amorphous InGaZnO4, 11 O atoms (those within 4 Å of the defect) at an O vacancy (charge +2; the missing O was bonded to 2 In and 1 Ga; nearest metals Ga at 2.1 Å, In at 2.5 Å, In at 2.5 Å, Ga at 2.6 Å and Ga at 3.3 Å); r²SCAN (remark: not checked against measurements; a learned potential made the glass; without the cell's charged background, about 0.2 eV higher per unit of positive charge); mean initial-state chemical shift in O 1s binding energy with respect to the same sites in the defect-free host: 0.24 eV
α-quartz silica, As_Si-As_Si complex, charge +1, spin 1/2, about C1 symmetry, nucleus: O with 1 Si at 1.65 Å and 1 As at 1.78 Å, 1.78 Å from the atom with the most spin; r2SCAN on HSE06 geometries (remark: this charge is never the stable one); quadrupolar coupling constant χ of oxygen-17: -6.25 MHz; local spin population from Voronoi analysis: 0.225 electrons
Ge(111) with a monolayer of H (one on each outermost Ge atom), etch step (*Ge)3GeH + HF(g) + H2O(g) → (*Ge)3GeF + H2(g) + H2O(g) (HF replacing H, with H2O as the proton's relay), 1.25 nm² cell; r2SCAN+rVV10; ZPE correction to Ea (adsorbed state → TS): -0.08 eV; ZPE correction to ETS (referenced to the separated reactants): 0.06 eV; ZPVE correction to ΔE_coads of the two molecules in the pre-reaction state: 0.14 eV; ZPE correction to the reaction energy (separated reactants → separated products): -0.12 eV
gas-phase reaction Ga(SiH3)Cl2 → GaCl2 + SiH3; ωB97M-V//PBE0-D3(BJ) (remark: not checked against measurements); bond dissociation enthalpy, ΔH_298: 287.9 kJ/mol; reaction Gibbs energy, ΔrG, at T = 298 K and p = 1 bar: 246 kJ/mol; reaction Gibbs energy, ΔrG, at T = 500 K and p = 1 bar: 216 kJ/mol; reaction Gibbs energy, ΔrG, at T = 700 K and p = 1 bar: 186 kJ/mol
phosphosilicate glass with one P to eight Si (modelled as Si32P4O74), reaction P=O + HF → P(F)-OH of one molecule with one P=O bond, at one 1.45 Å bond picked for a low transition state, with the attacked P bonded to 4 O, and the double bond's O to 1 P; r2SCAN+rVV10 (remark: this method missed its lab check on reaction energies; the glass is a bond-switching model); reaction energy relative to the gas-phase molecule and the pristine glass (negative = exothermic): -0.28 eV
Si2ON2 (Cmc21), interstitial Ru; DD-RSH-CAM (remark: a lower state may be missing; a charge may not be stable; the carriers may be the host's own; this method missed its lab check); maximum stable charge state: 3 e
gas-phase reaction HCl + cyclo[OSiH2OSiH2OSiH2] → HOSiH2OSiH2OSiH2Cl, second reactant: a molecular model of a siloxane ring of three Si; surface modeled: silica; r2SCAN-D4//ωB97X-D3(BJ) (remark: not checked against measurements; part of the path wasn't followed, so the barrier may be higher); Δ‡H at 298 K (singlet PES, referenced to separated reactants): 73.6 kJ/mol
TaN (P-6m2), free-standing 0.87 nm diameter [0001] nanowire, 16 atoms per repeat, as Ta8N8; PBEsol on rescaled r2SCAN geometries; electronic density of states at the Fermi energy, N(EF): 0.571 states/(eV atom)
clean Si(001)-2×1, reaction Si2H6(g) → Si2H5* + H* (dissociative adsorption) at facing atoms of two dimer rows (bare Si and bare Si), 2.36 nm² cell; transition-state theory on RPBE//r2SCAN+rVV10 (remark: r2SCAN+rVV10 missed its lab check on barriers; a state with two lone dangling bonds may have a lower, spin-polarized form; the saddle may be that of another motion); base-10 logarithm of the per-site rate (s⁻¹, per free site) of barrier crossing from the gas at 1 Torr and 600 °C: -0.4; base-10 logarithm of the per-site rate (s⁻¹, per free site) of barrier crossing from the gas at 1 Torr and 800 °C: 0.0; base-10 logarithm of the per-site rate (s⁻¹, per free site) of barrier crossing from the gas at 1 Torr and 1000 °C: 0.4
zinc-blende InAs (F-43m), interstitial Au, in the growth that favours it most, with chemical potentials relative to the elements of 0 eV for Au; r2SCAN+rVV10 with HSE06 band edges + a hydrogenic model with r2SCAN's band mass (remark: a lower state may be missing; not checked against measurements); energy of formation for net charge 0 with the electron chemical potential at the VBM: 1.49 eV
second reaction intermediate (IM2) in the aqueous-phase Ge–O scission of the GeO2 model cluster GeCl(OH)2-OGeH3 by H3PO4, 3 further explicit waters, etchant at 1 mol/L, associative path; at this point: adduct; ωB97M-V/SMD//B3LYP-D4; Ge-O Wiberg bond order (bond to the leaving group): 0.42; IAO charge on the central Ge atom: 1.61 e; leaving-oxygen IAO charge: -0.78 e
single P_Ir defect on a site 4.6 Å under the stepped (211) surface of Ir; RPBE on rescaled rev-vdW-DF2 geometries (remark: the same calculation in rev-vdW-DF2 missed its lab check on pure metals); ΔE for host + PH3(g) → host with P in place of one Ir + 3/2 H2(g) + Ir(s): 1.51 eV
a 5-layer stack of BN in Ab Bc Cb Ba Ab stacking, sites lettered from the bottom, anions in capitals; rev-vdW-DF2 with spin-orbit coupling (remark: not checked against measurements); CB edge position (M point) vs. top vacuum level: -1.748 eV; proportion of the conduction-band-edge state localised in layer 1 from the bottom: 2 %; proportion of the conduction-band-edge state localised in layer 2 from the bottom: 9 %; proportion of the conduction-band-edge state localised in layer 3 from the bottom: 26 %; proportion of the conduction-band-edge state localised in layer 4 from the bottom: 40 %; proportion of the conduction-band-edge state localised in layer 5 from the bottom: 23 %
wurtzite GaN co-doped with Ca (4.17% of cation sites) and Nb (2.08% of cation sites), stress-free, one quasi-random Ga45Ca2NbN48 cell, uniform polarization reversal through the layered hexagonal structure; r2SCAN+rVV10; transition-state cell volume normalized per cation site: 22.61 Å^3; saddle-point c/a ratio: 1.404; calculated band gap (at the transition state): 1.81 eV
AsH(CF3) + H⁻ channel of DEA to gaseous AsH2(CF3); CCSD(T)//ωB97X-D3(BJ) (remark: not checked against measurements); thermochemical reaction threshold ΔE(0 K): 2.41 eV
tausonite (STO), C_O defect; r2SCAN with HSE06 band edges; zero-phonon energy for hole capture at a centre of charge -2: 2.45 eV; reorganisation energy λ for hole capture by a centre of charge -2: 0.89 eV; average phonon energy for hole capture in charge state -2: 67 meV; lower bound on the Huang–Rhys factor S for hole capture in charge state -2: 13.3; classical hole capture barrier from the configuration coordinate diagram (initial charge -2): 0.68 eV; photoluminescence linewidth at 300 K for recombination of a valence-band hole with the defect in charge state -2: 0.62 eV
gaseous AlF(OH), name: fluoro(hydroxo)aluminium; CCSD(T)//ωB97X-D3(BJ) (remark: not checked against measurements); vertical ionization potential: 8.79 eV; AIE: 7.91 eV; EA_v: 1.44 eV; EA_adiab: 1.70 eV; anion vertical electron detachment energy (VEDE): 1.98 eV
Zn+V co-substituted rocksalt AlN (cation-site fractions: 8.33% Zn, 4.17% V), stress-free, one quasi-random Al42Zn4V2N48 cell; r2SCAN+rVV10; cell volume normalized per cation site: 16.82 Å^3
isolated neutral Tc–Hf diatomic system, lowest electronic state found, relative to the separate atoms; scalar-relativistic r2SCAN (remark: not checked against measurements; r2SCAN's free Tc atom has a configuration that isn't the lowest in CCSD(T); lacks spin-orbit coupling, which matters here); energy relative to the separated atoms at R = 1.8 Å: -2.194 eV; energy relative to the separated atoms at R = 2 Å: -4.089 eV
isolated neutral Fe–Se diatomic system, lowest electronic state found, head-on collision, by centre-of-mass energy; scalar-relativistic PBE0 (remark: not checked against measurements); minimum approach distance at an energy of 1 eV: 1.670 Å; minimum approach distance at an energy of 3 eV: 1.601 Å; minimum approach distance at an energy of 10 eV: 1.454 Å; minimum approach distance at an energy of 30 eV: 1.254 Å; minimum approach distance at an energy of 100 eV: 1.005 Å; minimum approach distance at an energy of 300 eV: 0.787 Å
an isolated pair of neutral Zn and Sn atoms, lowest electronic state found, classical scattering by the repulsive part of the potential, by centre-of-mass energy; scalar-relativistic MP2 (remark: not checked against measurements); momentum-transfer cross section at 100 eV: 4.42 Å²; momentum-transfer cross section at 300 eV: 2.86 Å²
Ru(chd) adsorbed on Ru(0001), chd: 1,3-cyclohexadiene; rev-vdW-DF2; net charge of the adsorbed species by Bader analysis: 0.14 e; Δφ on adsorption at 1.02 nm² per adsorbate: -1.03 eV; highest-frequency harmonic mode of the adsorbate: 3093 cm^-1
isolated neutral Lu–W diatomic system, lowest electronic state found, classical scattering by the repulsive part of the potential, by centre-of-mass energy; scalar-relativistic r2SCAN (remark: not checked against measurements); momentum-transfer cross section at 100 eV: 4.98 Å²; momentum-transfer cross section at 300 eV: 3.38 Å²; momentum-transfer cross section at 1000 eV: 2.07 Å²; momentum-transfer cross section at 3000 eV: 1.24 Å²
amorphous Ga-Zn-O with Ga:Zn = 5:1, O atom (bonded to 3 Ga and 1 Zn; 3.06 Å from the defect) at an O vacancy holding one H (charge -1; as H on metal; the missing O was bonded to 2 Ga and 2 Zn; nearest metals Ga at 1.4 Å, Ga at 1.7 Å, Ga at 2.1 Å, Ga at 3.0 Å and Ga at 3.6 Å); HSE06 on r2SCAN geometries (remark: such values missed their lab check; a learned potential made the glass; metals trap two of the electrons, and in HSE06 such forms are almost never as stable as charge +1); ¹⁷O C_Q: -2.03 MHz